| crystal | space group | system | functional | remark | surface energy σ [J m-2] |
|---|---|---|---|---|---|
| CTaV (01-11) | P3m1, #156 | - | r2SCAN | - | 2.6 |
| Ag4O12Sb3Ta (10-11) | R3m, #160 | - | r2SCAN | may be polar | 1.4 |
| SSe2Tl6 (20-1) | C2/m, #12 | - | r2SCAN+rVV10 | - | 0.2 |
| Ta3Fe3BiSb2 | P3m1 | (10-12) surface, no spin | PBEsol | may be polar | 2.2 |
| BNiTa (111) | Cmcm, #63 | spin-unpolarized | r2SCAN | - | 2.8 |
| CsK2LiGe2Si2 | Pnma | (101) surface | r2SCAN | may be polar | 0.3 |
| MnNb3Se8 (0001) | R3m, #160 | - | r2SCAN+rVV10 | - | 0.2 |
| Bi3Mo2O12Sc (221) | C2/c, #15 | - | r2SCAN | - | 0.5 |